{"compound": "cation–anion co-doped tetragonal HfO2 (P42/nmc) with V on 12.5% of cation sites and N on 6.25% of anion sites", "system": "stress-free, one quasi-random Hf28V4O60N4 cell", "method": "DFT (PBEsol)", "remark": "not checked against measurements; the tetragonal cell is distorted, and is tetragonal only on average", "mean electronic dielectric constant": 5.66}
{"compound": "polar Pca2₁ phase of ZrO2 with 6.25 cat.% Ge and 6.25 cat.% Ti", "system": "stress-free, one quasi-random Zr28Ge2Ti2O64 cell", "method": "r²SCAN+rVV10", "remark": "not checked against measurements; the polar phase is strongly distorted", "mean electronic dielectric constant": 5.05}